Computed values

Within transition-state theory on rev-vdW-DF2//r2SCAN+rVV10, the reaction Ru(dmbd)(CO)3 → Ru(dmbd)(CO)2* + CO (Ru(dmbd)(CO)3 = tricarbonyl(2,3-dimethylbutadiene)ruthenium) on Si(100)-(2×1), with one NH2 and one H on each dimer, and every NH2 on the same side of the row (1.18 nm² cell, gas at 10 Pa) (remark: this method missed its lab check on sticking probabilities) is found to have an Arrhenius E$_{a}$ of the reaction from the adsorbed state at 250 °C of 1.59 eV, a log10 of the forward rate constant from the adsorbed state (s⁻¹) at 250 °C of -2.3, a log k$_{b}$ (base 10, backward reaction, s⁻¹) at 250 °C of 8.4 and a log10 of the reactive sticking probability at 250 °C of -15.8.